Simulation summary

Formula, Symmetry, Case, Functional, Remark, VBM depth below vacuum [eV]
NaPrTe2, Fd-3m, "(210) surface, ending in Pr0.5Te0.5 (out of NaPrTe2) over NaPr0.5Te1.5 (out of NaPrTe2) and NaPrTe2, from the bulk band edges", r2SCAN+rVV10, 4f levels left out, 4.4
half-Heusler ScPtSb, F-43m, "(311) surface, ending in half a plane of Sc over Pt, from the bulk band edges", DFT-HSE06, -, 3.7
LaCu7O12, Im-3, "(100) surface, ending in half a plane of O over LaCu3O4, from the bulk band edges", DFT-r2SCAN, -, 6.0
AlBaLaTe4, "P21/m, no. 11", "(010) slab, Te-terminated, with BaLaAlTe2 beneath, from the bulk band edges", DFT-HSE06, -, 5.3